Simulation summary

The (11-20) face of Ga4InN2As3 in R3m, No. 160 (3.7 Å slab) was studied in N12 (remark: doubtful: it includes the strain energy of another functional's geometry), where its surface energy equals 0.0 J/m². Within SOGGA, the (100) face of NiFeMn2 in I-4m2, No. 119 (5.2 Å slab) (remark: doubtful: it includes the strain energy of another functional's geometry) is found to have a surface energy of 3.3 J/m². Within PET-OMAD-S (machine-learned potential), the (11-20) surface of ScAu2AgGa2 in P-3m1 (8.9 Å film) is found to have a surface energy of 1.1 J/m². The (010) face of NbHf3VC5 in Imm2, No. 44 (4.5 Å slab) was studied in PBEsol, where its surface energy equals 1.9 J/m². The (110) face of AuURbSe3 in Cmcm, No. 63 (4.0 Å slab) was studied in r2SCAN (remark: doubtful: it includes the strain energy of another functional's geometry), where its surface energy equals 0.5 J/m². Within PET-OMAD-S (machine-learned potential), the (10-10) surface of MgSc2N in P63/mmc (11.1 Å film) is found to have a surface energy of 1.3 J/m². The (100) face of AlRu3Sc2 in Cmmm, No. 65 (10.8 Å slab) was studied in r2SCAN, where its surface energy equals 2.2 J/m². Within r2SCAN, the (100) face of CoCuCsS2 in I-4m2, No. 119 (7.7 Å slab) (remark: doubtful: it includes the strain energy of another functional's geometry) is found to have a surface energy of 0.4 J/m².